Calculated properties

r2SCAN+U predicts that HoCrO4 (I4122) has a me* of 4.10 m_0.
r2SCAN+rVV10 predicts that C4H10K2O12P4Zn2 (P-1, triclinic) has a me* of 0.72 m_0.
r²SCAN gives KNaCmTaO5 (P4/nmm, tetragonal) a me* of 1.10 m_0.
r²SCAN gives LiO2 (Pbca) a me* of 8.80 m_0.
r2SCAN+rVV10 predicts that Cu2CdGeTe3S (Cm, monoclinic) has a me* of 0.23 m_0.
r²SCAN predicts that LiTlPu2O8 (Cmmm, orthorhombic) has a me* of 4.60 m_0.
r2SCAN+rVV10 predicts that K3Y3ZrSe8 (R-3m, rhombohedral) has a me* of 0.81 m_0.
r2SCAN+rVV10 predicts that Ba3NpS6 (R-3c, rhombohedral) has a me* of 3.20 m_0.
r2SCAN+U predicts that Tl3Fe2PaO6 (P-3m1) has a me* of 1.10 m_0.
r2SCAN+rVV10 predicts that GaSiAsTe (P3m1, trigonal) has a me* of 0.25 m_0.
r²SCAN gives Pm(CN2)Cl (P21/m) a me* of 1.40 m_0.
r²SCAN gives BaInF5 (P21/c) a me* of 0.63 m_0.
r²SCAN predicts that Zn2InRuO6 (C2/c, monoclinic) has a me* of 6.00 m_0.
r2SCAN+rVV10 predicts that C28H24N6NiO4S4 (P-1, triclinic) has a me* of 7.30 m_0.
r2SCAN+rVV10 predicts that CsLaSiSe4 (P21, monoclinic) has a me* of 1.40 m_0.
r²SCAN predicts that Na2S3 (C2/c) has a me* of 0.99 m_0.
r2SCAN+U gives AgUF6 (P42/mcm, tetragonal) a me* of 23.00 m_0.
r2SCAN+rVV10 predicts that CrNpSe4 (P2/m, monoclinic) has a me* of 2.70 m_0.
r2SCAN+U gives Y3VO6 (R-3, rhombohedral) a me* of 33.00 m_0.
r²SCAN predicts that Cs2KRuF6 (Fm-3m, cubic) has a me* of 15.00 m_0.
r²SCAN predicts that K6Cu2O5 (C2/m, monoclinic) has a me* of 26.00 m_0.
r²SCAN gives Ca2Sb2O5 (Pnma) a me* of 0.54 m_0.
r2SCAN+rVV10 gives Li(NH3)BH4 (Pnma, orthorhombic) a me* of 0.76 m_0.
r2SCAN+rVV10 predicts that Sr5Ga2P6 (Pbam, orthorhombic) has a me* of 0.39 m_0.